Simulation summary

[rev-vdW-DF2 on r2SCAN+rVV10 geometries] one Y atom on free-standing graphene with a trivacancy (remark: the same calculation in r2SCAN+rVV10 missed its lab check): binding energy (at its deepest site, against the free atom, positive if bound) = 6.86 eV, energy relative to the free atom (at the transition state for passing through) = -6.16 eV, energy relative to an adatom on the pristine sheet (at its deepest site) = -5.16 eV, energy relative to an adatom on the pristine sheet (at the transition state for passing through) = -4.47 eV
[rev-vdW-DF2 on r2SCAN+rVV10 geometries] single Ir adatom on freestanding single-layer h-BN with an B-centred tetravacancy (central B and its three neighbours removed) (remark: the same calculation in r2SCAN+rVV10 missed its lab check): binding energy (at its deepest site, against the free atom, positive if bound) = 5.72 eV, energy relative to the free atom (at the transition state for passing through) = -5.70 eV, energy relative to an adatom on the pristine sheet (at its deepest site) = -4.73 eV, energy relative to an adatom on the pristine sheet (at the transition state for passing through) = -4.71 eV
[PBEsol on rescaled r2SCAN geometries] Al in Fm-3m, #225, Mn_Al-N_i pair, 108-site supercell, pair separation 3.43 Å, 2 common host neighbors, N coordinated by 4 Al (remark: not checked against measurements; takes r2SCAN's k-mesh correction, which is too large for this functional; may not be converged with the k-mesh): binding energy (positive if they attract) = -0.077 eV
[HSE06+rVV10 on r2SCAN+rVV10 geometries] one Al atom on free-standing pristine monolayer WSe2 in the 1H phase, under 4% biaxial tension (remark: the same calculation in r2SCAN+rVV10 missed its lab check): binding energy (at its deepest site, against the free atom, positive if bound) = 2.17 eV, energy relative to the free atom (at the transition state for passing through) = -0.16 eV
[r2SCAN+rVV10 on rev-vdW-DF2 geometries] one Fe atom on free-standing monolayer 1H-TaS2 with one S vacancy in the upper face (remark: this method missed its lab check; noisy, as this method makes the sheet falsely magnetic): binding energy (at its deepest site, against the free atom, positive if bound) = 3.91 eV, energy relative to the free atom (at the transition state for passing through) = -1.80 eV, energy relative to an adatom on the pristine sheet (at its deepest site) = 0.05 eV, energy relative to an adatom on the pristine sheet (at the transition state for passing through) = 2.16 eV
[RPBE on r2SCAN+rVV10 geometries] single Sc atom on a freestanding h-BN sheet, one layer thick, with a divacancy (remark: the same calculation in r2SCAN+rVV10 missed its lab check): binding energy (at its deepest site, against the free atom, positive if bound) = 7.70 eV, energy relative to the free atom (at the transition state for passing through) = -6.69 eV, energy relative to an adatom on the pristine sheet (at its deepest site) = -7.76 eV, energy relative to an adatom on the pristine sheet (at the transition state for passing through) = -6.75 eV
[HSE06+rVV10 on r2SCAN+rVV10 geometries] W (single atom) / free-standing 1L h-BN with one V_B (remark: the same calculation in r2SCAN+rVV10 missed its lab check): binding energy (at its deepest site, against the free atom, positive if bound) = 10.74 eV, energy relative to the free atom (at the transition state for passing through) = -9.26 eV, energy relative to an adatom on the pristine sheet (at its deepest site) = -10.42 eV, energy relative to an adatom on the pristine sheet (at the transition state for passing through) = -8.94 eV
[r2SCAN+rVV10] one Co atom on a free-standing 1H-MoSe2 sheet with a MoSe3 vacancy complex cut from the top side, three Se neighbours of the missing Mo being absent (remark: this method missed its lab check): binding energy (at its deepest site, against the free atom, positive if bound) = 4.94 eV, energy relative to bulk Co (at its deepest site) = -0.05 eV, energy relative to an adatom on the pristine sheet (at its deepest site) = -2.94 eV
[r2SCAN+rVV10] single Fe atom on freestanding monolayer 1H-MoS2 with one Mo and its six coordinating S atoms removed (remark: this method missed its lab check; the empty opening is metastable): binding energy (at its deepest site, against the free atom, positive if bound) = 5.79 eV, energy relative to bulk Fe (at its deepest site) = -0.91 eV, energy relative to an adatom on the pristine sheet (at its deepest site) = -3.72 eV
[RPBE on rescaled r2SCAN geometries] Ir in Fm-3m, #225, complex of two aluminum atoms replacing two iridium atoms, supercell of 108 sites, pair distance 3.83 Å, ideal sites 3.85 Å apart, 4 shared host neighbours (remark: the same calculation in r2SCAN missed its lab check on indium's pairs in Cu and Ag): binding energy (positive if they attract) = -0.119 eV
[RPBE on r2SCAN+rVV10 geometries] single Sn atom on unsupported monolayer hexagonal BN with a six-atom ring hole passivated by 6 H, one per rim atom (remark: the same calculation in r2SCAN+rVV10 missed its lab check): binding energy (at its deepest site, against the free atom, positive if bound) = 0.18 eV, energy relative to the free atom (at the transition state for passing through) = 0.81 eV, energy relative to an adatom on the pristine sheet (at its deepest site) = -0.14 eV, energy relative to an adatom on the pristine sheet (at the transition state for passing through) = 0.86 eV
[rev-vdW-DF2 on r2SCAN+rVV10 geometries] one Ti atom on free-standing pristine monolayer WSe2 in the 1H phase, under 6% biaxial tension (remark: the same calculation in r2SCAN+rVV10 missed its lab check): binding energy (at its deepest site, against the free atom, positive if bound) = 4.86 eV
[rev-vdW-DF2 on r2SCAN+rVV10 geometries] one Ru atom on free-standing pristine monolayer h-BN, at 4% biaxial tension (remark: the same calculation in r2SCAN+rVV10 missed its lab check): binding energy (at its deepest site, against the free atom, positive if bound) = 1.52 eV, energy relative to the free atom (at the transition state for passing through) = 2.85 eV
[RPBE on r2SCAN+rVV10 geometries] Pd adatom on free-standing O-doped 1H-MoS2 monolayer (one upper-face S replaced by O) (remark: the same calculation in r2SCAN+rVV10 missed its lab check): binding energy (at its deepest site, against the free atom, positive if bound) = 1.55 eV, energy relative to an adatom on the pristine sheet (at its deepest site) = -0.02 eV
[PBEsol on rescaled r2SCAN geometries] Cu in Fm-3m, C-F pair (interstitial C and F on Cu's site), 108-site supercell, 3.44 Å apart, sharing no host neighbours, C beside 6 Cu (remark: not checked against measurements): binding energy (positive if they attract) = 0.209 eV
[rev-vdW-DF2 on r2SCAN+rVV10 geometries] one Fe atom on free-standing pristine monolayer InSe (remark: the same calculation in r2SCAN+rVV10 missed its lab check): binding energy (at its deepest site, against the free atom, positive if bound) = 2.81 eV
[HSE06+rVV10 on r2SCAN+rVV10 geometries] one Na atom on a substrate-free GaS single layer with an isolated S vacancy in the uppermost S plane (remark: the same calculation in r2SCAN+rVV10 missed its lab check): binding energy (at its deepest site, against the free atom, positive if bound) = 1.81 eV, energy relative to the free atom (at the transition state for passing through) = 1.42 eV, energy relative to an adatom on the pristine sheet (at its deepest site) = -1.01 eV, energy relative to an adatom on the pristine sheet (at the transition state for passing through) = 2.22 eV
[HSE06+rVV10 on r2SCAN+rVV10 geometries] single Ga atom on unsupported single-vacancy (SV) graphene, one C removed and the 3 vacancy-edge atoms exchanged for N (remark: the same calculation in r2SCAN+rVV10 missed its lab check): binding energy (at its deepest site, against the free atom, positive if bound) = 4.47 eV, energy relative to the free atom (at the transition state for passing through) = -1.56 eV, energy relative to an adatom on the pristine sheet (at its deepest site) = -3.47 eV, energy relative to an adatom on the pristine sheet (at the transition state for passing through) = -0.56 eV
[rev-vdW-DF2 on r2SCAN+rVV10 geometries] Na adatom on free-standing O-doped 1H-MoS2 monolayer (one upper-face S replaced by O) (remark: the same calculation in r2SCAN+rVV10 missed its lab check): binding energy (at its deepest site, against the free atom, positive if bound) = 1.58 eV, energy relative to the free atom (at the transition state for passing through) = 6.06 eV, energy relative to an adatom on the pristine sheet (at its deepest site) = -0.40 eV, energy relative to an adatom on the pristine sheet (at the transition state for passing through) = 7.24 eV
[r2SCAN+rVV10] single W adatom on suspended graphene containing a triple vacancy (remark: this method missed its lab check): binding energy (at its deepest site, against the free atom, positive if bound) = 9.79 eV, energy relative to bulk W (at its deepest site) = -1.43 eV, energy relative to an adatom on the pristine sheet (at its deepest site) = -9.20 eV
[RPBE on r2SCAN+rVV10 geometries] K on free-standing divacancy graphene (remark: the same calculation in r2SCAN+rVV10 missed its lab check): binding energy (at its deepest site, against the free atom, positive if bound) = 1.81 eV, energy relative to the free atom (at the transition state for passing through) = 5.64 eV, energy relative to an adatom on the pristine sheet (at its deepest site) = -0.92 eV, energy relative to an adatom on the pristine sheet (at the transition state for passing through) = 6.52 eV
[RPBE on r2SCAN+rVV10 geometries] one Au atom on suspended single-layer 1H-MoS2 with a pair of neighbouring V_S in the upper face (remark: the same calculation in r2SCAN+rVV10 missed its lab check): binding energy (at its deepest site, against the free atom, positive if bound) = 2.02 eV, energy relative to the free atom (at the transition state for passing through) = 2.99 eV, energy relative to an adatom on the pristine sheet (at its deepest site) = -1.69 eV, energy relative to an adatom on the pristine sheet (at the transition state for passing through) = 3.32 eV
[RPBE on rev-vdW-DF2 geometries] one Sn atom on free-standing monolayer 1H-NbS2 with two S vacancies, one in each face and as close as they can be (remark: the same calculation in r2SCAN+rVV10 missed its lab check; a lower state that displaces an atom of the sheet isn't counted): binding energy (at its deepest site, against the free atom, positive if bound) = 3.26 eV, energy relative to an adatom on the pristine sheet (at its deepest site) = 0.20 eV
[HSE06+rVV10 on r2SCAN+rVV10 geometries] isolated K atom on free-standing monolayer 1H-MoS2 with one ring bounded by three vacant S columns (remark: the same calculation in r2SCAN+rVV10 missed its lab check): binding energy (at its deepest site, against the free atom, positive if bound) = 3.27 eV, energy relative to the free atom (at the transition state for passing through) = 1.39 eV, energy relative to an adatom on the pristine sheet (at its deepest site) = -1.35 eV, energy relative to an adatom on the pristine sheet (at the transition state for passing through) = 3.31 eV
[RPBE on r2SCAN+rVV10 geometries] one Mn atom on free-standing monolayer 1T-PtSe2 with one Se vacancy in the upper face (remark: the same calculation in r2SCAN+rVV10 missed its lab check): binding energy (at its deepest site, against the free atom, positive if bound) = 3.32 eV, energy relative to an adatom on the pristine sheet (at its deepest site) = -1.89 eV
[RPBE on r2SCAN+rVV10 geometries] single Al atom on unsupported monolayer hexagonal BN with a six-atom ring hole passivated by 6 H, one per rim atom (remark: the same calculation in r2SCAN+rVV10 missed its lab check): binding energy (at its deepest site, against the free atom, positive if bound) = 0.28 eV, energy relative to the free atom (at the transition state for passing through) = 0.63 eV, energy relative to an adatom on the pristine sheet (at its deepest site) = -0.32 eV, energy relative to an adatom on the pristine sheet (at the transition state for passing through) = 0.59 eV
[r2SCAN+rVV10] Mo single atom on freestanding graphene with a one-hexagon pore whose 6 edge atoms are singly passivated by H (remark: this method missed its lab check; a lower state that displaces an atom of the sheet isn't counted): binding energy (at its deepest site, against the free atom, positive if bound) = 0.56 eV, energy relative to bulk Mo (at its deepest site) = 5.43 eV, energy relative to an adatom on the pristine sheet (at its deepest site) = -0.27 eV
[rev-vdW-DF2 on r2SCAN+rVV10 geometries] single Na atom on freestanding monolayer 1H-WSe2 with one W and its six coordinating Se atoms removed (remark: the same calculation in r2SCAN+rVV10 missed its lab check; the empty opening is metastable): binding energy (at its deepest site, against the free atom, positive if bound) = 2.95 eV, energy relative to the free atom (at the transition state for passing through) = -2.70 eV, energy relative to an adatom on the pristine sheet (at its deepest site) = -2.43 eV, energy relative to an adatom on the pristine sheet (at the transition state for passing through) = -2.18 eV
[r2SCAN+rVV10] one Pd atom on free-standing monolayer 1T-PtS2 with two S vacancies, one in each face and as close as they can be (remark: this method missed its lab check; the empty opening is metastable): binding energy (at its deepest site, against the free atom, positive if bound) = 4.69 eV, energy relative to the free atom (at the transition state for passing through) = -2.36 eV, energy relative to bulk Pd (at its deepest site) = -0.25 eV, energy relative to bulk Pd (at the transition state for passing through) = 2.08 eV, energy relative to an adatom on the pristine sheet (at its deepest site) = -1.98 eV, energy relative to an adatom on the pristine sheet (at the transition state for passing through) = 0.36 eV
[rev-vdW-DF2 on r2SCAN+rVV10 geometries] single Ru atom on free-standing ML 1H-MoSe2 with a pair of nearest-neighbour vacant Se columns (remark: the same calculation in r2SCAN+rVV10 missed its lab check): binding energy (at its deepest site, against the free atom, positive if bound) = 6.30 eV, energy relative to the free atom (at the transition state for passing through) = -5.43 eV, energy relative to an adatom on the pristine sheet (at its deepest site) = -3.50 eV, energy relative to an adatom on the pristine sheet (at the transition state for passing through) = -2.63 eV
[rev-vdW-DF2 on r2SCAN+rVV10 geometries] one Hf atom on free-standing pristine monolayer GaSe (remark: the same calculation in r2SCAN+rVV10 missed its lab check; a lower state that displaces an atom of the sheet isn't counted): binding energy (at its deepest site, against the free atom, positive if bound) = 3.78 eV
[RPBE on r2SCAN+rVV10 geometries] one Au atom on free-standing pristine monolayer GaSe (remark: the same calculation in r2SCAN+rVV10 missed its lab check): binding energy (at its deepest site, against the free atom, positive if bound) = 0.82 eV